{"formula": "TiHNCl(a) → TiHCl(a) + N(a) step on the TiN(100) slab with a terminating layer of N and Ti atoms", "xc": "harmonic transition-state theory on rev-vdW-DF2", "remark": "this method missed its lab check on barriers", "log10 of the forward rate constant in s⁻¹ at 200 °C": -18.6, "log10 of the forward rate constant in s⁻¹ at 300 °C": -13.1, "log10 of the forward rate constant in s⁻¹ at 400 °C": -9.2, "base-10 logarithm of the per-site reverse rate constant in s⁻¹ at 300 °C and unit coverages": 11.3}
{"formula": "reaction Ir(MeCp)(cod)* → Ir(cyclo[CCH2CH2CHCHCH2CH2CH])(MeCp)* + H* on Ir(111) precovered with 1.2 (MeCp) per nm²", "case": "1.61 nm² cell, cod: 1,5-cyclooctadiene", "xc": "harmonic transition-state theory on optB88-vdW//rev-vdW-DF2", "remark": "the same calculation in rev-vdW-DF2 missed its lab check on clean surfaces' barriers; the barrier may be too high, as the path starts above the reactants' lowest state; may be too fast, as any rise to the separated fragments isn't counted", "log10 of the forward rate constant in s⁻¹ at 200 °C": 2.0, "log10 of the forward rate constant in s⁻¹ at 300 °C": 3.5, "log10 of the forward rate constant in s⁻¹ at 400 °C": 4.7}